DFT results

crystal; space group; theory; remark; result
D023 MnPd₃; I4/mmm; GGA-PBEsol; not the ground state; theoretical band gap Eg 0.00 eV
In₂Ga₃P₄As; Cm; r²SCAN; -; me* 0.09 m₀